VRuFePt intermetallic (space group Pmmm), neutral vanadium-on-Fe antisite defect, 32-atom cell by r2SCAN meta-GGA (remark: doubtful) -> electronic density of states near the Fermi level (within about 0.4 eV) 0.695 states/eV per atom, spin polarisation in the vicinity of the Fermi level -41.02 %, total spin magnetic moment of the cell 13.52 Bohr magnetons, maximum spin magnetic moment on a single atom 3.160 Bohr magnetons
LaYTa2O8 (space group C2), Zr substituting for Ta (site 1 of 2), 1 in 4 by r2SCAN meta-GGA -> substitution energy E_sub 1.43 eV
As2 Mg1 Pd7 Te2 (space group I4/mmm), As_Pd⁰ (12-fold site), 24-atom cell by r2SCAN meta-GGA -> electronic density of states near the Fermi level (within about 0.4 eV) 0.380 states/eV per atom
MgLaCuP₂ (magnesium lanthanum copper phosphide) (space group P3m1), (11-20) facet, 4.1 Å film by r2SCAN meta-GGA -> specific surface energy 0.90 J/m^2
B2 Ba2 Mn1 O6(010) surface (space group C2/m), 8.0 Å film by HSE06 hybrid DFT (remark: not the ground state) -> specific surface energy 0.83 J/m^2
Ba1 O3 Si1 (space group P2₁2₁2₁), Sn_Si, 1 in 8 by r2SCAN meta-GGA -> computed maximum gap around the Fermi energy 4.020 eV, computed energy gap between occupied and unoccupied states 4.020 eV
Hf1 Se2 Sn1 Te2(100) surface (space group C2/m), 12.5 Å film by HSE06 hybrid DFT (remark: doubtful: this k-mesh is coarse for a metal) -> electron work function 5.56 eV
NbFeNi₂ intermetallic (space group I4/mmm) by optB86b-vdW -> electronic density of states near the Fermi level (within about 0.2 eV) 0.821 states/eV per atom, average band velocity magnitude at EF 2.709 10⁵ m/s, spin polarisation in the vicinity of the Fermi level -56.74 %, maximum spin magnetic moment on a single atom 1.633 Bohr magnetons
Au2 Ba4 Br1 Cl1 S4 (space group P2/m) by DFT (PBEsol) (remark: doubtful: the cells may differ in a second way, such as a distortion that only some of them made, so their differences needn't come from the stated change) -> crystal density 5.044 g/cc, mean bond length at the Br site for 12-fold coordination 3.514 angstrom, mean bond length at the Cl site for 12-fold coordination 3.497 angstrom
RuCo2Cu (space group I-4m2) by r2SCAN meta-GGA -> electronic density of states near the Fermi level (within about 0.2 eV) 0.493 states/eV per atom, average band velocity magnitude at EF 4.412 10⁵ m/s, spin polarisation in the vicinity of the Fermi level -17.14 %, maximum spin magnetic moment on a single atom 2.084 Bohr magnetons
La4Sc (space group I4/mmm), (101) surface, 10.7 Å film by r²SCAN+SOC (remark: doubtful: it includes the strain energy of another functional's geometry) -> specific surface energy 0.94 J/m^2
FePd₆Au₅ intermetallic (space group Cmmm) by HSE06 hybrid DFT (remark: doubtful: it includes the strain energy of another functional's geometry) -> formation energy -0.20 eV per atom
LaYCu₂Si₂ (lanthanum yttrium copper silicide) (space group P-3m1), (11-20) facet, 4.1 Å film by HSE12s+SOC (remark: doubtful: the cells may differ in a second way, such as a distortion that only some of them made, so their differences needn't come from the stated change) -> electron work function 2.88 eV
Zr8ZnO9 (space group P1), close pair by r2SCAN meta-GGA -> electronic density of states near the Fermi level (within about 0.4 eV) 0.250 states/eV per atom, E_int of the pair (< 0 for attraction) -0.596 eV
V6Au (space group R-3), (10-10) surface, 6.4 Å film by DFT (PBEsol) -> electron work function 4.40 eV
Ag₇Al intermetallic (space group C2/m), Al_Ag⁰ (next to 12 Ag), 32-atom cell, Ag-rich by BEEF-vdW (remark: doubtful: it includes the strain energy of another functional's geometry) -> E_form -0.42 eV
Rb₃FeO₃ (rubidium iron oxide) (space group C2/m), Co_Fe, 1 in 6 by DFT (PBEsol) -> substitution energy E_sub 1.22 eV
SrRhF₆ (strontium rhodium fluoride) (space group R-3m), (11-20) facet, 7.2 Å film by r²SCAN+D3(BJ) -> maximum spin magnetic moment on a single atom 0.629 Bohr magnetons
KLi₂LuSb₂ (potassium lithium lutetium antimonide) (space group C2/m) by DFT (PBEsol) -> lattice parameter along the a axis 8.007 angstrom, unit-cell edge length b 4.628 angstrom, cell length c 8.427 angstrom, crystal density 5.014 g/cc, average nearest-neighbour interatomic distance 2.915 angstrom, mean bond length at the Lu site for 12-fold coordination 3.152 angstrom
BaSc₂S₃ (barium scandium sulfide) (space group P-3m1), Ta_Sc, 1 in 8 by DFT (PBEsol) -> substitution energy E_sub 3.13 eV
BeCdSe₂ (beryllium cadmium selenide) (space group Pna2₁), (010) facet, 11.9 Å film by HSE06 hybrid DFT -> specific surface energy 0.32 J/m^2
P2 Se4 Zr5 (space group C2/m) by rVV10 -> lattice parameter along the a axis 6.462 angstrom, unit-cell edge length b 3.731 angstrom, cell length c 19.69 angstrom
Ti₂NiZn₅ intermetallic (space group I4/mmm), (100) facet, 7.7 Å film by DFT (PBEsol) -> electronic density of states near the Fermi level (within about 0.2 eV) 0.743 states/eV per atom, spin polarisation in the vicinity of the Fermi level -2.67 %, maximum spin magnetic moment on a single atom 0.894 Bohr magnetons
CoNiPt₂ intermetallic (space group P4/mmm) by DFT (PBEsol) -> cell volume per atom 12.9 Å³/atom
NbNiCuAl intermetallic (space group F-43m) by HSE12 -> electronic density of states near the Fermi level (within about 0.2 eV) 0.344 states/eV per atom, average band velocity magnitude at EF 6.136 10⁵ m/s
Al1 As1 Ga2 Sb2 (space group P2), Ge_Sb (site 3 of 3), 1 in 8 by r2SCAN meta-GGA -> lattice parameter along the a axis 5.933 angstrom, unit-cell edge length b 5.945 angstrom, cell length c 9.433 angstrom, avg. dopant–NN distance (4 neighbors) 2.448 angstrom, ΔV/V (per-atom volumes) -1.866 %
Hf₂NiSi₂ (hafnium nickel silicide) (space group C2/m), (010) facet, 5.8 Å film by r2SCAN meta-GGA -> specific surface energy 2.54 J/m^2
IrPt₈ intermetallic (space group I4/mmm) by OFR2 -> electronic density of states near the Fermi level (within about 0.2 eV) 1.806 states/eV per atom
La₃In₂Ga₂ intermetallic (space group C2/m), (010) facet, 10.4 Å film by BEEF-vdW -> computed bandgap energy 0.00 eV
infinite-layer CaCuO₂, W_Ca, 1 in 8 by HSE06 hybrid DFT -> electronic density of states near the Fermi level (within about 0.4 eV) 0.209 states/eV per atom
CaScSe2 (space group P4/mmm) by DFT-LDA -> electronic density of states near the Fermi level (within about 0.4 eV) 0.463 states/eV per atom
LaTiAlGe₂ (lanthanum titanium aluminum germanide) (space group I-4m2) by DFT (PBEsol) -> lowest zone-center optical phonon frequency (negative if imaginary) 116.4 1/cm